DFT results

We ran PET-OMat-S (machine-learned potential) on Li substituting for Ga in Be4ReGa [F-43m] (1 in 8) and found that its substitutional energy is 0.54 eV.
We ran PBE+D3(BJ) on Al at the Si position (Al_{Si}) (site 2 of 3) in SnGe2Si3N8 [Pm, monoclinic] (1-in-9 replacement) (remark: doubtful: it includes the strain energy of another functional's geometry) and found that its substitutional energy is 0.63 eV.
When In at the Hf position (In_{Hf}) (next to 6 S) in Hf2S3Se [P3m1, trigonal] (1-in-8 replacement) is calculated with r2SCAN+D3(BJ), the substitutional energy is 4.71 eV.
We ran DFT-LDA on S at the C position (S_{C}) in Si3C [R-3m, rhombohedral] (1-in-8 replacement) (remark: doubtful: the cell, or its vacuum, may be too small for this result) and found that its substitutional energy is -0.81 eV.